First-principles data

## MgRuCoSi (F-43m), (110) surface, 8.2 Å thin film
HISS results
remark: doubtful: it includes the strain energy of another functional's geometry
surface energy γ: 2.19 J/m^2

## orthorhombic KCNS, (010) surface, 6.6 Å thin film
PET-OMat-S (machine-learned potential) results
surface energy γ: 0.12 J/m^2

## WC-type ZrSe (P-6m2), (11-20) surface, 21.2 Å thin film
HSE06 results
remark: doubtful: it includes the strain energy of another functional's geometry
surface energy γ: 1.59 J/m^2

## Ba3Si2As4 (C2/c), (001) surface, 6.5 Å thin film
HSE06 results
surface energy γ: 0.35 J/m^2

## CaSn2S3 (I4/mmm), (110) surface, 8.6 Å thin film
PBEsol results
surface energy γ: 0.37 J/m^2

## YAu2 (I4/mmm), (001) surface, 13.4 Å film
r2SCAN+SOC results
remark: doubtful: it includes the strain energy of another functional's geometry
surface energy γ: 1.38 J/m^2

## Hf5Fe4Cu (P4/mmm), (101) surface, 6.1 Å thin film
MACE-MPA-0 (machine-learned potential) results
surface energy γ: 2.33 J/m^2

## MgPd6Zn5 (Cmmm), (010) surface, 12.3 Å thin film
PBEsol results
surface energy γ: 1.62 J/m^2

## Sn2Si3C2Ge3 (I-4m2), (100) surface, 5.6 Å thin film
HSE06 results
remark: doubtful: it includes the strain energy of another functional's geometry
surface energy γ: 1.18 J/m^2

## CsCrSe2 (R-3m), (11-20) surface, 3.9 Å thin film
r2SCAN+rVV10 results
remark: doubtful: it includes the strain energy of another functional's geometry
surface energy γ: 0.36 J/m^2

## Al2PSb (R3m), (11-20) surface, 6.2 Å thin film
HSE06 results
surface energy γ: 0.70 J/m^2

## CaLaYAg (P4mm), (110) surface, 12.8 Å thin film
SevenNet-l3i5 (machine-learned potential) results
surface energy γ: 0.47 J/m^2

## CoPt2Cu (R3m), (11-20) surface, 8.0 Å thin film
r2SCAN+rVV10 results
remark: doubtful: it includes the strain energy of another functional's geometry
surface energy γ: 2.43 J/m^2

## iridium monoboride (P-6m2), (11-20) surface, 4.5 Å thin film
SOGGA results
surface energy γ: 2.84 J/m^2

## Ag8In3 (C2/m), (100) surface, 4.5 Å thin film
LDA results
remark: doubtful: it includes the strain energy of another functional's geometry
surface energy γ: 1.33 J/m^2

## Ni5Si2 (Cccm), (110) surface, 10.0 Å thin film
PBEsol results
surface energy γ: 2.06 J/m^2

## TaNbMoMn (P4mm), (110) surface, 13.2 Å film
r2SCAN results
remark: doubtful: the cells may be in different spin or electronic states, so their differences needn't come from the stated change
surface energy γ: 2.83 J/m^2

## Zr2ZnN (Cmcm), (100) surface, 6.5 Å thin film
r2SCAN+SOC results
remark: doubtful: the cells may differ in a second way, such as a distortion that only some of them made, so their differences needn't come from the stated change
surface energy γ: 2.10 J/m^2

## Ti3MoCo2 (P4/mmm), (101) surface, 8.6 Å thin film
PBEsol results
surface energy γ: 2.77 J/m^2

## Pt2PdIn4 (R-3m), (10-11) surface, 7.2 Å thin film
HISS results
remark: doubtful: it includes the strain energy of another functional's geometry
surface energy γ: 0.82 J/m^2

## hexagonal UPt3, (0001) surface, 5.0 Å thin film
PET-OMat-S (machine-learned potential) results
surface energy γ: 1.25 J/m^2

## CdIn4P4Se (R3m), (11-20) surface, 6.3 Å thin film
PET-OMat-S (machine-learned potential) results
surface energy γ: 0.55 J/m^2

## In2GaPSb2 (P3m1), (11-20) surface, 8.7 Å film
PBEsol results
surface energy γ: 0.47 J/m^2

## InAlS2 (I4/mcm), (100) surface, 11.7 Å thin film
r2SCAN+D4 results
surface energy γ: 0.27 J/m^2

## Mg2Au3Ag4 (C2/m), (100) surface, 8.7 Å thin film
LDA results
remark: doubtful: it includes the strain energy of another functional's geometry
surface energy γ: 1.33 J/m^2

## TiNb2As (I-4), (110) surface, 14.4 Å thin film
optPBE-vdW results
remark: doubtful: it includes the strain energy of another functional's geometry
surface energy γ: 1.67 J/m^2

## cobalt monosilicide (P21/c), (001) surface, 9.0 Å thin film
PBEsol results
surface energy γ: 2.12 J/m^2

## Mn3Co4Ga (I4/mmm), (100) surface, 4.0 Å film
r2SCAN results
surface energy γ: 2.04 J/m^2

## lead hexafluorozirconate (Cmme), (110) surface, 9.3 Å thin film
PBEsol results
surface energy γ: 0.33 J/m^2

## TaAu5 (Amm2), (010) surface, 5.6 Å thin film
PBEsol results
remark: doubtful: the cells may differ in a second way, such as a distortion that only some of them made, so their differences needn't come from the stated change
surface energy γ: 1.15 J/m^2

## Zr3Ir2PdAl3 (P-62m), (10-10) surface, 18.5 Å thin film
r2SCAN+SOC results
remark: doubtful: it includes the strain energy of another functional's geometry
surface energy γ: 2.28 J/m^2

## Rh5Pt2 (I4/mmm), (100) surface, 5.4 Å film
r2SCAN+SOC results
remark: doubtful: it includes the strain energy of another functional's geometry
surface energy γ: 2.32 J/m^2